{"formula": "pyrite-type PtP2", "xc": "hybrid DFT (HSE06)", "calculated VBM–CBM gap [eV]": 1.80}
{"formula": "Be2AsN3", "sg": "Imm2, no. 44", "case": "temperature: 300", "xc": "DFT (r2SCAN)", "c-axis lattice thermal conductivity at 300 K from the Boltzmann transport equation with r2SCAN [W/(m·K)]": 85.96}
{"formula": "BiVO3 (bismuth vanadium oxide)", "sg": "P21/c, no. 14", "xc": "r²SCAN+U", "crystallographic density D_x [g/cm³]": 8.51, "energy above the convex hull of competing phases [meV atom⁻¹]": 57}
{"formula": "Tl2SrTiSe4 (thallium strontium titanium selenide)", "sg": "P21212, no. 18", "case": "(011) face", "xc": "r²SCAN+rVV10", "surface energy per unit area [J/m2]": 0.32}
{"formula": "GaVO4 (gallium vanadium oxide)", "sg": "P3121, no. 152", "xc": "DFT (r2SCAN)", "volume [Å³/atom]": 15.5}
{"formula": "Tl2Ta2CS2", "sg": "R-3m, no. 166", "xc": "vdW-DF3-opt2", "volume [Å³/atom]": 19.7}
{"formula": "CoCr3RhO12 (cobalt chromium rhodium oxide)", "sg": "P-1, no. 2", "xc": "r²SCAN+U", "bulk elastic modulus [GPa]": 30}
{"formula": "KCu3O4 (potassium copper oxide)", "sg": "P4/mmm, no. 123", "xc": "r²SCAN+U", "modulus of rigidity (G) [GPa]": 32, "Young modulus [GPa]": 81}
{"formula": "Hf2TiO3 (hafnium titanium oxide)", "sg": "P-62m, no. 189", "xc": "hybrid DFT (HSE06)", "volume [Å³/atom]": 11.8}
{"formula": "CaMnB4 (calcium manganese boride)", "sg": "Pbam, no. 55", "case": "(010) face", "xc": "DFT (r2SCAN)", "work function Φ [eV]": 3.91}
{"formula": "ordered In0.2Al0.8As", "sg": "I-4m2, no. 119", "xc": "r²SCAN+rVV10", "formation energy [eV/atom]": -0.55}
{"formula": "NaGeVO5", "sg": "P21/c", "xc": "r²SCAN+rVV10", "modulus of rigidity (G) [GPa]": 45, "Young modulus [GPa]": 113}